DFT results

- rhombohedral Mg4Zn3O7 (#166), uniaxial strain ε = +1.5% along [1-100]: r²SCAN hole mass (harmonic mean over directions) 1.288 m_e, energy relative to the unstrained cell 1.722 meV/atom, uniaxial stress, positive in tension 4.002 GPa
- rhombohedral GaLaO3 (R-3c): PBE (remark: doubtful) hole mass (harmonic mean over directions) 1.374 m_e
- rhombohedral Sr3VMnO8 (#160), under biaxial strain of +3% in the (0001) plane: TPSS hole mass (harmonic mean over directions) 3.836 m_e, largest spin moment on one atom 1.553 μB
- monoclinic Ta2Nb4O15 (#8): PBEsol hole mass (harmonic mean over directions) 2.022 m_e
- trigonal In4Ga4S3Se5 (#156), shear strain of +2.25% between the [1-100] and [0001] directions: PBE+D3(BJ) (remark: doubtful) hole mass (harmonic mean over directions) 0.250 m_e
- CdHgZnTe3 (Imm2), +3% biaxial strain in the (001) plane: PBEsol (remark: doubtful: the gap is so narrow that the bands may be inverted) hole mass (harmonic mean over directions) 0.067 m_e
- rhombohedral RbAsF6 (rubidium hexafluoroarsenate(V)) (#148), uniaxial strain ε = -1.6% along [0001]: PBE (remark: doubtful) hole mass (harmonic mean over directions) 6.957 m_e
- trigonal Sn2GeSeTe2 (#156): GLLB-SC hole mass (harmonic mean over directions) 0.088 m_e